We ran a collision-limit estimate on ωB97M(2)//PBE0-D3(BJ) on the gas-phase reaction WF5(hmds) → WF5 + hmds (hmds: bis(trimethylsilyl)amido) (remark: not checked against measurements) and found that its upper bound on log10(k∞/s⁻¹) at 200 °C is -18.0, its upper bound on log10(k∞/s⁻¹) at 300 °C is -11.0 and its upper bound on log10(k∞/s⁻¹) at 400 °C is -6.1.

When an adsorbate layer of SiF on NbSi₂(101̄2) with Si termination (1.53 nm² cell) is calculated with rev-vdW-DF2 (remark: not checked against measurements; the surface itself rearranges; at best metastable in rev-vdW-DF2), the mean formation energy per adsorbate at 11.7 per nm², referenced to HF(g), SiH₄(g) and H₂(g) is -1.29 eV and the mean formation energy per adsorbate at 13.0 per nm², referenced to HF(g), SiH₄(g) and H₂(g) is -1.19 eV.

We ran r²SCAN-D4//PBE0-D3(BJ) on the gas-phase reaction WO2Cl2 → WOCl2 + O (remark: not checked against measurements; a ground state's spin is unsure) and found that its bond dissociation enthalpy at 298 K is 701.5 kJ/mol.

We ran r²SCAN-D4//ωB97X-D3(BJ) on gaseous SiMe2Br2 (name: dibromodimethylsilane) (remark: not checked against measurements; an electronic state is unsure) and found that its VIE is 9.72 eV.

We ran r²SCAN with HSE06 band edges on W_{C} in C (space group No. 227) (with the pure elements as reservoirs) (remark: not converged with the cell's size; not checked against measurements) and found that its midgap formation energy is 13.54 eV and its most stable charge state with the Fermi level at midgap is 0.00 e.

We ran r2SCAN meta-GGA on vacant O site in amorphous InGaZnO₄ (3 K/ps quench) (168-atom sample no. 5) (remark: a learned potential made the glass; not checked against measurements) and found that its long-range diffusion barrier relative to the most stable site, q = +2 is 1.63 eV.

We ran r²SCAN+rVV10 on Al(iPr)3 adsorbed on hydroxylated α-Al2O3(0001), with 15.3 bridging OH per nm² (coverage 0.73 per nm², intact) (remark: not checked against measurements) and found that its E_ad (negative values indicate attraction to the surface) is -1.67 eV.

When an In atom (neighbours O at 2.02, 2.12, 2.13, 2.17 and 2.23 Å; nearest metal In at 3.22 Å; 2.8 Å from the defect) at interstitial H (charge +1; as a hydroxyl; nearest metals In at 2.6 Å, In at 2.6 Å, In at 2.7 Å, In at 2.8 Å and In at 2.8 Å) in amorphous In-Zn oxide (In:Zn = 1:1) is calculated with r2SCAN meta-GGA (remark: such values missed their lab check, which had only other elements; a learned potential made the glass; includes a lasting rearrangement of the glass), the quadrupole coupling constant C_Q of ¹¹⁵In is -197 MHz and the asymmetry parameter η of the electric field gradient tensor is 0.21.

We ran ωB97M-V/SMD//B3LYP-D4 with no outer waters on [Co(HO₂)(O₂)(H₂O)₄] in water (octahedral, quintet, ligand bound by 2 O, protonated at O; ligand, in any protonation state: peroxide) (remark: a ligand is largely a radical, so the oxidation state is only formal) and found that its ε_HOMO is -8.608 eV, its ε_LUMO (orbital may be diffuse) is 0.222 eV, its continuum solvation energy is -225.1 kJ/mol and its magnitude of the dipole moment is 16.86 D.

We ran HSE06 hybrid DFT on the O-site Cl dopant in amorphous InGaZnO (In/Ga/Zn = 4/2/3) (Fermi level at the conduction band minimum, against ½Cl2 and ½O2) (remark: a learned potential made the glass; not checked against measurements) and found that its site-to-site variation (standard deviation) of ΔH_f for the defect with charge +1 is 0.60 eV.

We ran HSE06-D3(BJ)//r²SCAN+rVV10 on the etch step SOCl2(g) → Cl (on 1 Si) + SOCl (on 1 Si) (SOCl2 breaking its S-Cl bond) on bare Si(100), with buckled dimers (p(2×2)) (1.18 nm² cell) (remark: not checked against measurements; its electronic state is in doubt) and found that its reaction energy from separated reactants to product is -3.07 eV.

When monoclinic ZrO₂ in P21/c symmetry with an Si fraction of 12.5% on the cation sites, dopants occupying neighbouring cation planes in turn, the planes normal to c of the polar phase (stress-free, Zr28Si4O64 cell) is calculated with GGA-PBEsol (remark: not checked against measurements; the monoclinic phase is strongly distorted), the mean optical dielectric constant is 5.10.